Simulation summary

When ordered Mg0.8Zn0.2S [R3m] (under uniaxial strain of +0.75% in the [11-20] direction) is calculated with AK13, the calculated band gap is 4.11 eV. We ran SCAN on TlFeH6 [R-3] (remark: not the ground state) and found that its calculated band gap is 0.00 eV. When Mn2Ir3Ge [P63/mmc] is calculated with DFT-HSE06 (remark: not the ground state), the calculated band gap is 0.00 eV. When unstrained W2B (I4/mcm) is measured, the band gap is 0 eV (a metal, no gap). We ran DFT (LDA) on ditungsten boride [I4/mcm] (under uniaxial strain of -0.75% in the [001] direction) and found that its calculated band gap is 0.00 eV. When MoCu [Pm-3m] is calculated with DFT-r2SCAN, the calculated band gap is 0.00 eV. We ran DFT-HSE06 on HfCuSiAs [P4/nmm] and found that its calculated band gap is 0.00 eV. We ran r2SCAN+rVV10 on C5H3At2N [Fmm2] (constrained to the C5H3I2N lattice) and found that its calculated band gap is 2.56 eV. When ordered Li2Si0.5Ge0.5S3 [Cm] (biaxially strained by +3% in the (001) plane, cell otherwise fixed) is calculated with DFT-HSE06, the calculated band gap is 2.40 eV. When Ti5Cr3C2N2 [C2] (on the lattice of Ti5Mo3C2N2) is calculated with N12, the calculated band gap is 0.00 eV. We ran optB86b-vdW on PuIn2 [Cmmm] (+2.25% isotropic strain within the (100) plane) (remark: not the ground state) and found that its calculated band gap is 0.00 eV. Measurements on unstrained WS2 (layer-type, P63/mmc) find a band gap of 1.35 eV. When 2H-WS2 [P63/mmc] (+2.4% shear strain between [11-20] and [1-100]) is calculated with DD-RSH-CAM, the calculated band gap is 1.70 eV. When C2H4N2O2 [P21/c] is calculated with HSE06+D3(BJ), the calculated band gap is 4.85 eV.